Task: estimate the DFT-LDA result for the (010) face of GeN4Si2 [P21/m] (7.4 Å thin film).
Answer: valence band maximum below the vacuum level 6.06 eV

Q: What does GGA-PBEsol give for GeO6Sn2Zn [R3]?
A: The formation energy from the elements is -1.46 eV atom⁻¹.

Task: estimate the GGA-PBEsol result for ordered Cd0.5Zn0.5Te [P-4m2].
Answer: unit-cell parameter a 4.427 angstrom and lattice parameter c 6.321 angstrom

Task: estimate the GGA-PBEsol result for Ge2O8SiSn [C2].
Answer: calculated electronic band gap 2.81 eV

Q: What does GGA-PBEsol give for hafnium on the titanium site in L12 Pd3Ti (1 in every 8 substituted)?
A: The density of electronic states g(E) within roughly 0.4 eV on either side of the Fermi level is 0.340 states/eV per atom.

Q: What does GGA-PBE give for the (110) surface of rock-salt ScN [Fm-3m] (8.0 Å film)?
A: The density of electronic states g(E) within roughly 0.2 eV on either side of the Fermi level is 0.112 states/eV per atom.

Task: estimate the DFT-LDA result for the (11-20) face of ordered Mg0.2Zn0.8S [R3m] (7.6 Å thin film).
Answer: surface formation energy 0.64 J/m2

Q: What does GGA-PBE give for the (001) face of BaSn [Cmcm] (7.1 Å thin film)?
A: The surface formation energy is 0.51 J/m2.

Q: What does PET-OMat-S (machine-learned potential) give for a neutral vacancy on the bismuth sublattice in BiGeTe2 [R-3m] (relative to the pure elements, supercell of 28 atoms)?
A: The formation enthalpy is -0.85 eV.

Task: estimate the PET-OMat-S (machine-learned potential) result for GaNbO6Pb2 [P4/mmm].
Answer: average volume per atom 13.1 A^3/atom

Task: estimate the BLYP result for Cu.
Answer: density of electronic states g(E) within roughly 0.4 eV on either side of the Fermi level 0.319 states/eV per atom

Q: What does r2SCAN+D3(BJ) give for the (11-20) surface of InGaNAs [R3m] (7.4 Å film)?
A: The valence band maximum below the vacuum level is 4.77 eV.

Task: estimate the GGA-PBE result for the (100) surface of Na5SrCaP3 [I-4m2] (9.9 Å film).
Answer: valence band maximum below the vacuum level 2.39 eV

Q: What does DFT-LDA give for the (100) surface of Si3C2Ge [Imm2] (8.1 Å film) (remark: doubtful: it includes the strain energy of another functional's geometry)?
A: The surface formation energy is 1.78 J/m2.

Q: What does HSE06@PBE give for monoclinic BiO4Sb [C2/c]?
A: The calculated largest gap near E_F is 3.840 eV and the calculated ε(lowest unoccupied) − ε(highest occupied) is 3.840 eV.

Q: What does PET-OMat-S (machine-learned potential) give for the (110) face of GeMoSi [I4mm] (11.5 Å thin film)?
A: The surface formation energy is 1.66 J/m2.